{"compound": "bare α-Al2O3(0001)", "system": "ligand transfer O* + CF4 → O-CF3* + F*, which hands F to a top Al atom (originally bonded to 3 O), 1.37 nm² cell", "method": "r2SCAN+rVV10", "remark": "not checked against measurements; other bonds change too", "E(product) − E(separated reactants) [eV]": -2.52}
{"compound": "carbon-doped oxide (SiCOH) with two CH3 for every three Si (amorphous Si₂₇C₁₈O₄₅H₅₄ model)", "system": "reaction Si-O + HBr → Si-Br + H-O of one molecule with one Si-O bond, at one Si–O–Si linkage of 140°, 1.63 Å breaking bond selected for a low-energy saddle point, target Si bonded to 3 O and 1 C, leaving O to 2 Si", "method": "r2SCAN+rVV10", "remark": "this method missed its lab check on reaction energies; the glass is a bond-switching model", "Gibbs energy of reaction ΔrG (25 °C, all partial pressures 1 bar) [eV]": 0.40, "Gibbs energy of reaction ΔrG (400 °C, all partial pressures 1 bar) [eV]": 0.94, "Gibbs energy of reaction ΔrG (900 °C, all partial pressures 1 bar) [eV]": 1.62}
{"compound": "Ga_Ir in Ir(111) (site depth 2.2 Å)", "method": "rev-vdW-DF2", "remark": "this method missed its lab check on pure metals", "Ga-on-Ir defect formation energy E_f (chemical potentials: gas-phase GaH₃ − 3/2 H₂ for Ga, elemental solid for Ir) [eV]": -2.00, "energy change on moving the impurity to this site from an equivalent site 4.4 Å below the surface [eV]": -0.40}
{"compound": "alpha-quartz SiO2", "space_group": "P3221", "system": "Zr on Si's site next to interstitial H, charge 0, spin 1/2, about C1 symmetry, nucleus: Si with 4 O at 1.61 to 1.62 Å, 4.93 Å from the atom with the most spin", "method": "HSE06", "remark": "this charge is never the stable one; the isotropic part lacks core polarization", "smallest-magnitude principal value of the ²⁹Si hyperfine tensor [MHz]": -17.3, "intermediate-magnitude principal value of the ²⁹Si hyperfine tensor [MHz]": -17.3, "²⁹Si A-tensor eigenvalue of greatest magnitude [MHz]": -19.9}
{"compound": "gaseous IrBr4", "system": "name: iridium tetrabromide", "method": "PBE0-D3(BJ)//ωB97X-D3(BJ)", "remark": "not checked against measurements; a ground state's spin is unsure", "ionisation energy (vertical) [eV]": 8.91, "IE_ad [eV]": 8.65, "vertical electron affinity (VEA) [eV]": 3.25, "adiabatic EA [eV]": 4.25}
{"compound": "aqueous cleavage of the Si-O bond of Si(OSi(OH)3)F2-OSi(OH)3 (a cluster model of SiO2) by HF", "system": "associative pathway, 3 additional explicit waters, etchant concentration 1 mol/L", "method": "ωB97M-V/C-PCM//B3LYP-D4", "remark": "this method missed its lab check", "Gibbs free energy of the reactant complex relative to the separated reactants at 25 °C [kJ/mol]": 21.1, "relative Gibbs energy of TS1 (Si-F bond forming and H transfer, 25 °C, separated reactants taken as zero) [kJ/mol]": 41.6, "ΔG(INT1, adduct) at 25 °C relative to separated reactants [kJ/mol]": 23.3, "ΔG(IM2) relative to isolated reactants (adduct, T = 25 °C) [kJ/mol]": 27.7, "Gibbs free energy change from the isolated reactants to transition state 3 (silicon–oxygen bond scission) at 25 °C [kJ/mol]": 30.7, "relative Gibbs energy of the post-reaction complex (25 °C, separated reactants as zero) [kJ/mol]": 41.1}
{"compound": "wurtzite GaN", "space_group": "P6₃mc, hexagonal", "system": "strontium dopant on a gallium site, net magnetization 2 μB (q = +1), 1 μB (q = 0)", "method": "r²SCAN", "remark": "the carrier changes its orbital on the way; one charge would lose its carrier to a band; such barriers missed their lab check, and real ones can be far lower", "Eb,p (classical, CC diagram, q = 0 before capture) [eV]": 0.13}
{"compound": "scandium–gold neutral-atom pair in isolation", "system": "lowest-energy electronic state found", "method": "scalar-relativistic r2SCAN", "HOMO energy at 1.3 Å [eV]": -3.61, "HOMO energy at 1.4 Å [eV]": -3.63, "HOMO energy at 1.5 Å [eV]": -3.44, "HOMO energy at 1.6 Å [eV]": -3.24, "HOMO energy at 1.8 Å [eV]": -2.64, "HOMO energy at 2 Å [eV]": -2.86}
{"compound": "T-phase (P42/nmc) HfO₂ (100) film with 7 layers of metal ions and vacuum on both sides", "system": "Miller indices referred to a 3.6 × 3.6 × 5.2 Å cell, clean surface", "method": "r2SCAN+rVV10", "remark": "not checked against measurements", "effective coordination number (ECoN) of cation layer 1, counted from the surface (average of the two surfaces)": 5.7, "effective coordination number (ECoN) of cation layer 2, counted from the surface (average of the two surfaces)": 6.7, "effective coordination number (ECoN) of cation layer 3, counted from the surface (average of the two surfaces)": 6.0, "effective coordination number (ECoN) of cation layer 4, counted from the surface (average of the two surfaces)": 7.3}
{"compound": "amorphous InGaZnO4", "system": "O atom (bonded to 3 In and 1 Zn; 3.17 Å from the defect) at an O vacancy holding two H (charge 0; as two H on metals; the missing O was bonded to 2 In and 1 Zn; nearest metals In at 2.0 Å, In at 2.4 Å, Zn at 3.2 Å, Ga at 3.3 Å and Ga at 3.6 Å)", "method": "HSE06 on r2SCAN geometries", "remark": "such values missed their lab check; a learned potential made the glass", "oxygen-17 quadrupolar coupling C_Q [MHz]": -2.18}
{"compound": "zinc-blende GaP", "space_group": "F-43m", "system": "vacancy of Ga next to a vacancy of P, charge +2, spin 1, about Cs symmetry, nucleus: Ga with 4 P at 2.35 to 2.37 Å, 4.43 Å from the atom with the most spin, mean of 2 alike", "method": "r2SCAN on HSE06 geometries", "remark": "the isotropic part lacks core polarization; in a test radical the isotropic part was over 25% off the all-electron value", "⁶⁹Ga isotropic hyperfine coupling [MHz]": -19.5, "b(⁶⁹Ga) (axial hf term, A∥ = a + 2b) [MHz]": 0.75}
{"compound": "Pt(111) with 3.7 Cl per nm² on its terrace", "system": "etch step *PtCl2 + *Cl → PtCl3(g) (the Pt is an adatom, and takes Cl from the terrace), 1.07 nm² cell", "method": "r2SCAN+rVV10", "remark": "its electronic state is in doubt", "ZPVE correction to the reaction barrier [eV]": -0.01}